Compound	Symmetry	System	Theory	Remark	Result
clean Si(111)-2×2 with adatoms	-	band of the Si-Ge stretch of GeH3 bonded to Si (mixed with the motion of the slab's own bonds; 2 modes per cell) at the reacting site after the step Ge2H6(g) → GeH3* + GeH3* (at an adatom and the nearest rest atom (bare Si and bare Si)), 1.5 nm² cell	rev-vdW-DF2	not checked against measurements; the product may have lower forms; less sure, as it couples to atoms that were held	IR intensity per cell from the dynamic dipole normal to the surface 4.3 km/mol
porous organosilica glass (SiCOH) with Me/Si = 2/3 (simulation cell: Si27C18O45H54)	-	reaction Si-CH3 + CH3OH → Si-OCH3 + CH4 of one molecule with one Si-CH3 bond, scissile bond of 1.84 Å chosen to give a low-energy transition structure, attacked Si center bearing 3 O and 1 C, departing C bearing 3 H and 1 Si, angled 110°, 111° and 111° from that bond	rev-vdW-DF2 on r²SCAN+rVV10 geometries	the same calculation in r2SCAN+rVV10 missed its lab check on reaction energies; the glass is a bond-switching model	energy of reaction (referenced to the free gas and pristine glass, with the byproduct desorbed to the gas phase, negative when favorable) -1.19 eV
second intermediate in the aqueous cleavage of the Ge-O bond of Ge(OH)F2-OSiH3 (a cluster model of SiGe's oxide) by H2O2 (keeping its O-O bond)	-	3 further explicit waters, etchant at 1 mol/L, associative path; at this point: adduct	ωB97M-V/SMD//B3LYP-D4	-	Ge-O Wiberg bond order (bond to the leaving group) 0.73; IAO net charge q(Ge) of the central atom 1.80 e; IAO charge on the leaving O -0.98 e
Hf(NH2)(HI)I3(ads) → Hf(NH2)I3(ads) + HI(ads) on mixed-terminated (Hf/N) HfN(100)	-	-	harmonic transition-state theory on RPBE//rev-vdW-DF2	freeing the products takes more than this barrier; only an estimate, as no saddle converged; a reactant or product has no intact minimum	log10 of the rate constant of the forward reaction in s⁻¹ at 200 °C 12.8; log10 of the rate constant of the forward reaction in s⁻¹ at 300 °C 12.7; log10 of the rate constant of the forward reaction in s⁻¹ at 400 °C 12.7
AlN(10-10) passivated with one OH group on every outermost Al and one H atom on every outermost N	-	band of the symmetric Si-C stretch of CH3 bonded to Si (one mode per cell) at the reacting site after the step O-H* + SiMe3(NMe2) → O-SiMe3* + HNMe2, slab model with a cell area of 0.9 nm²	r²SCAN+rVV10	not checked against measurements; the product may have lower forms	IR intensity per cell from the dynamic dipole normal to the surface 0.5 km/mol
diamond-cubic germanium	-	F in an interstitial position next to a vacancy, at the measured lattice, charge -1, spin 1, about Cs symmetry, nucleus: Ge with 3 Ge at 2.47 to 2.53 Å, 3.36 Å from the atom with the most spin	PBEsol on HSE06 geometries	the ground state is unsure; probably depends on the cell's size; not a gapped ground state in this method; the isotropic part lacks core polarization	⁷³Ge Fermi contact hyperfine interaction -94.0 MHz; anisotropic ⁷³Ge hyperfine coupling constant b (A∥ = a + 2b) -1.89 MHz
MgZn7Se8	F-43m, no. 216	Y incorporated on the Mg sublattice, ordered alloy	HSE06 + a hydrogenic model with r²SCAN's band mass	the host's gap may be too narrow; this method missed its lab check	E(+/0) - E_VBM 2.47 eV; E_CBM - E(+/0) 0.02 eV
Sc- and P-codoped o-Hf0.5Zr0.5O2 (Pca2₁), Sc at 6.25% and P at 6.25% of the cation sublattice	-	0 GPa, Hf14Zr14Sc2P2O64 quasirandom supercell, single configuration	r²SCAN+rVV10	not checked against measurements	a 5.251 Å; cell parameter b 5.007 Å; c-axis lattice constant 5.073 Å
gas-phase dissociation In(OH)(Me-amd)2 → In(OH)(Me-amd) + Me-amd	-	Me-amd: N,N'-dimethylacetamidinato	PBE0-D3(BJ)//ωB97X-D3(BJ)	not checked against measurements	BDE at 0 K 3.13 eV
m-HfO2(010) between W(110) electrodes	-	O atom (bonded to 1 Si at 1.86 Å and 3 W at 2.09 to 2.31 Å; bonded to the added Si; 1.4 Å outside the electrode's outer plane) at Si on Hf's site (2.8 Å into the monoclinic HfO2(010) from the electrode's outer plane) in a stack	LAK ΔSCF on r²SCAN geometries	atoms' shifts narrowly missed their lab check; one small model of the interface; includes a wider rearrangement of the stack; atoms move off their sites; the oxide's binding energies are probably too high	Fermi-level-referenced O 1s binding energy (calibrated with one measured line) 531.06 eV
GaN(0001) with a mixed termination of 75% Ga–NH2 and 25% Ga–NH3	-	etch step *Ga + *NH2 + HBr(g) → *Ga-Br + NH3(g) (HBr turning NH2 into NH3), in-plane supercell area: 1.05 nm2	r²SCAN+rVV10	the polar slab has an unscreened field; the saddle covers only a later part of the step; the saddle may be that of another motion	ΔE_ZPE for the forward barrier, taken from the beginning of the path 0.04 eV; change in zero-point energy from the separated reactants to the transition state 0.24 eV
Al8SbAs7	F-43m, no. 216	Cu in an interstitial position, ordered alloy	HSE06 + a hydrogenic model with r²SCAN's band mass	a lower state may be missing; less sure for a partly filled d or f shell; this method missed its lab check	E(+/0) - E_VBM 1.63 eV; E_CBM - E(+/0) 0.03 eV